Within DFT-PBE, monoclinic Co5NiCu2 (P2/m) (remark: doubtful: it includes the strain energy of another functional's geometry) is found to have an E_form of 0.1 eV per atom. The (11-20) surface of Be2Cd2HgTe5 (R3m) (8.6 Å film) was studied in PBE+D3(BJ), where its electron affinity χ equals 3.3 eV. Within DFT-PBEsol, body-centered tetragonal indium(1 0 1) surface (12.9 Å thick layer) is found to have a slab thickness between the outermost nuclei of 10.03 Å and a minimum distance between any two atoms of 3.141 Å. The (111) surface of L12 Au3Ni (Pm-3m) (11.5 Å film) was studied in EAM (force field), where its surface energy γ equals 1.0 J m-2. tetragonal PtPd(1 1 0) surface (I41/amd) (9.8 Å thick layer) was studied in DFT-PBE, where its electronic density of states near the Fermi level (within about 0.2 eV) equals 2.101 states/eV per atom. monoclinic Ag2CuSn (P21/m) was studied in PET-MAD-S 1.6 (machine-learned potential), where its frequency of the lowest Γ-point optical mode (negative values denote imaginary frequencies) equals 62.21 cm-1. Ga at the Al position in C11b FeAl2 (1 in every 18 substituted) was studied in DFT-PBEsol, where its substitution energy E_sub equals 0.4 eV. hexagonal indium phosphide (P63/mmc) was studied in DFT (LDA), where its electronic density of states near the Fermi level (within about 0.2 eV) equals 0.385 states/eV per atom and its ⟨vF⟩ equals 6.809 10⁵ m/s. A slab cut parallel to the (001) plane of cadmium oxide (thickness ≈ 12 Å, Fe substituted for the outermost Cd) was studied in DFT-PBEsol, where its mean nearest-neighbour (NN) spacing equals 2.176 Å, its distance between the outermost atomic planes equals 9.264 Å and its distance from a substituted site to the nearest host atom in the film equals 1.993 Å. Within PBE0@PBE, an isolated sheet of monoclinic Bi5SbTe9 (Cm) (1 layer thick) is found to have a calculated VBM–CBM gap of 2.0 eV. monoclinic CdBrCl (Cm) was studied in PBE+D3(BJ), where its maximum zone-centre vibrational frequency of the computational cell equals 206.7 cm-1 and its excess enthalpy over a mechanical mixture of R-3m CdCl2 and R-3m CdBr2 equals 2.284 meV per atom. Within PW91, the (110) surface of InAlN2 (I-42d) (8.3 Å film) (remark: doubtful: it includes the strain energy of another functional's geometry) is found to have a surface energy γ of 1.8 J m-2.